Calculated properties

Calculations on a substitutional zirconium impurity at the aluminum site (Zr_Al) in zincblende AlSb with DD-RSH-CAM (remark: spin-orbit coupling matters here, and is left out; less sure for a partly filled d or f shell; this method missed its lab check) yield a (+1/0) donor level above the valence band of 0.83 eV, a (+1/0) donor level below the conduction band of 0.96 eV, a (0/−1) acceptor level above the valence band of 1.30 eV and a (0/−1) acceptor level below the conduction band of 0.50 eV.

With rev-vdW-DF2//r2SCAN+rVV10, we obtain for AlMe2Cl adsorbed on fluorinated wurtzite ZnO(10-10), with 11.9 F per nm² (molecularly adsorbed at 0.75 per nm²) (remark: not checked against measurements; the surface is metastable, as it has a lower form; at best metastable, as a reacted form is lower in r2SCAN+rVV10; a bond of the surface opens) an adsorption energy relative to ½ [AlMe2Cl]2 of -1.05 eV.

With r²SCAN, we obtain for a Si dangling bond (backed by three N) with added H near the interface of SiO2 on Si3N4 (model 2) (at a depth of 2.4 Å in amorphous Si₃N₄ from interface 2) (remark: one site in one model; a lower structure may be missing; not checked against measurements) a hydrogen binding energy (positive when bound, relative to the free atom) for a charge-conserving reaction at q = 0 of 4.08 eV, an energy released on binding a free H atom, with the Fermi level at the valence-band maximum of amorphous Si₃N₄ of 3.67 eV, a H binding energy with E_F at midgap of a-Si₃N₄ (free-atom reference, positive = bound) of 4.08 eV and an energy gain on capture of a free H atom (positive if bound), Fermi level at the a-Si₃N₄ conduction band minimum of 2.50 eV.

Calculations on a substitutional copper impurity at the gallium site (Cu_Ga) in α-GaN (q = -1, 1 unpaired spin, defect density 1e20 cm⁻³, without phonon-carrier scattering) with PBEsol (partly with r2SCAN force constants) + T-matrix and Boltzmann transport (remark: the same calculation in r2SCAN missed its lab check on dopants that give free carriers; the defect's scattering is probably a little low; leaves out scattering by the defect's spin or reorientation; sensitive to a small gap between the defect's levels) yield an average phonon-defect scattering rate at 1 THz due to force-constant changes only of 19 ns⁻¹, an average phonon-defect scattering rate at 1.5 THz due to force-constant changes only of 290 ns⁻¹, an average phonon-defect scattering rate at 2 THz due to force-constant changes only of 170 ns⁻¹, an average phonon-defect scattering rate at 3 THz due to force-constant changes only of 110 ns⁻¹, an average phonon-defect scattering rate at 4 THz due to force-constant changes only of 70 ns⁻¹ and an average phonon-defect scattering rate at 6 THz due to force-constant changes only of 54 ns⁻¹.

Calculations on the reaction Mo(CH2CHCH2)Cp(CO)* → MoCp(CO)* + CH2CHCH2* on Mo(321) with harmonic transition-state theory on RPBE//rev-vdW-DF2 yield a log₁₀ of the forward rate constant k_f (s⁻¹) at 200 °C of 8.7, a log₁₀ of the forward rate constant k_f (s⁻¹) at 300 °C of 9.5, a log₁₀ of the forward rate constant k_f (s⁻¹) at 400 °C of 10.1 and a log10 of the reverse rate constant in s⁻¹ at 300 °C, per site at unit coverages of 0.1.

With transition-state theory on optB88-vdW//r2SCAN+rVV10, we obtain for the reaction MoCl5 → MoCl4* + Cl* at a full inhibitor layer of hexafluoroacetylacetone (enol) (bound by Hhfac + OH* → C5HO2F6* + H2O; 2.7 per nm²), less one molecule per cell, on a-Al₂O₃ (7.2 OH/nm²) (at a gas pressure of 10 Pa, in a 1.11 nm² simulation cell) (remark: not checked against measurements; in the adsorbed product the ligand only bridges to the surface; one patch of a glass that a learned potential made; the product can fall back, so it assumes a further step that takes 1 s; the slab has a lower form; with estimated vibrations) a log10 of the net rate per site in s⁻¹ at 250 °C, for this reaction in the absence of competing ones of -10.2, a log10 of the net rate per site in s⁻¹ at 400 °C, for this reaction in the absence of competing ones of -11.0 and a log10 of the net rate per site in s⁻¹ at 550 °C, for this reaction in the absence of competing ones of -11.5.

With harmonic transition-state theory on optB88-vdW//rev-vdW-DF2, we obtain for IrCl(CO)* dissociation to Ir(CO)* + Cl* on the IrAl(110) surface exposing both Al and Ir (remark: the same calculation in rev-vdW-DF2 missed its lab check on barriers) a log₁₀ of the forward rate constant k_f (s⁻¹) at 200 °C of 7.4, a log₁₀ of the forward rate constant k_f (s⁻¹) at 300 °C of 8.3, a log₁₀ of the forward rate constant k_f (s⁻¹) at 400 °C of 9.0 and a log10 of the reverse rate constant in s⁻¹ at 300 °C, per site at unit coverages of 10.8.

Calculations on an isolated pair of neutral B and Re atoms (lowest electronic state found, relative to the separate atoms) with scalar-relativistic ωB97M-V (remark: not checked against measurements) yield a V(r = 0.2 Å) of 5997.1 eV, a V(r = 0.25 Å) of 3651.8 eV, a V(r = 0.3 Å) of 2385.1 eV, a V(r = 0.35 Å) of 1618.4 eV, a V(r = 0.4 Å) of 1125.0 eV and a V(r = 0.45 Å) of 800.7 eV.

With rev-vdW-DF2, we obtain for the band of the C-C stretch of CH3 bonded to C (mixed with the wag of CH2 bonded to C and Si; one mode per cell) at the reacting site after the step N-H* + Si(nPr)Cl3 → N-Si(nPr)Cl2* + HCl on β-Si₃N₄(0001) with NH₂ and NH coverages of 6.0 and 6.0 nm⁻² (computational cell 1.5 nm² in area) (remark: the product may have lower forms) a mean length of the bonds involved in the stretch of 1.528 Å.

With LDA, we obtain for wurtzite GaN alloyed with Zn and Ge at 16.7% and 16.7% of the cation sites, respectively (σ = 0, monodomain, single SQS configuration, Ga₃₂Zn₈Ge₈N₄₈) (remark: the same calculation in r2SCAN+rVV10 missed its lab check) a d33 piezoelectric coefficient of 2.7 pm/V, a d31 piezoelectric coefficient of -1.5 pm/V, a d15 piezoelectric coefficient of -3.4 pm/V and a d33,f of a substrate-clamped film along the c axis of 1.93 pm/V.

Calculations on lutetium osmium silicide (LuOs₂Si₂) in I4/mmm with r²SCAN (remark: not checked against measurements) yield a fraction of the total Fermi surface area in closed hole pockets of 79 % and a S_F,open/S_F,total of 21 %.

Calculations on the reaction [C2H5O]* + Ru(EtCp)2 → EtCp* + [C2H5O]Ru(EtCp) (Ru(EtCp)2 = bis(ethylcyclopentadienyl)ruthenium) at a full inhibitor layer of ethanol (bound by EtOH → C2H5O* + ½ H2; 6.7 per nm²) on bare TiN(100) (1.78 nm² cell, gas at 10 Pa) with transition-state theory on optB88-vdW//r2SCAN+rVV10 (remark: not checked against measurements; from a constrained structure, not a true saddle; with estimated vibrations) yield a log10 of the rate constant from the adsorbed state in s⁻¹ at 250 °C of -70.5.

Calculations on substitutional silver next to interstitial hydrogen (Ag_Si–Hᵢ) in c-Si (charge +1, spin 1/2, about C1 symmetry, nucleus: Si with 4 Si at 2.36 to 2.37 Å, 3.76 Å from the atom with the most spin) with DD-PBE0 on HSE06 geometries (remark: the isotropic part lacks core polarization) yield an isotropic part of the ²⁹Si hyperfine tensor of -16.8 MHz and a ²⁹Si anisotropic HFCC A_aniso (A∥ = A_iso + 2A_aniso) of -4.38 MHz.

Calculations on rock salt Al0.83Sc0.17N with compensating vacancies on 2.08% of the cation sites and compensating vacancies on 2.08% of the N sites (stress-free, one quasi-random Al39Sc8N47 cell) with r2SCAN+rVV10 yield an ECN of Al of 5.7, a d_mean(Al), bond length of 2.033 Å, an ECN of Sc of 5.8, a d_mean(Sc), bond length of 2.144 Å, an ECN of N of 5.7 and a d_mean(N), bond length of 2.048 Å.

With PBEsol, we obtain for tetragonal (P42/nmc) ZrO2 with Bi on 18.8% of the cation sites and compensating vacancies on 4.69% of the O sites (stress-free, one quasi-random Zr26Bi6O61 cell) (remark: not checked against measurements; the tetragonal cell is distorted, and is tetragonal only on average; the cell is held, and may deform if free) an average high-frequency dielectric constant ε_∞ of 5.90.

With HSE06, we obtain for a substitutional copper impurity at the silicon site (Cu_Si) in α-quartz SiO₂ in P3₂21 (charge 0, spin 3/2, about C2 symmetry, nucleus: O with 2 Si at 1.61 to 1.62 Å, 4.23 Å from the atom with the most spin, mean of 2 alike) a ¹⁷O principal hyperfine coupling constant (smallest in magnitude) of 1.54 MHz, a ¹⁷O A-tensor eigenvalue of intermediate magnitude of 1.67 MHz, an oxygen-17 hyperfine interaction tensor eigenvalue farthest from zero of -4.49 MHz and a core-polarization contribution to the ¹⁷O isotropic hyperfine coupling constant of 1.67 MHz.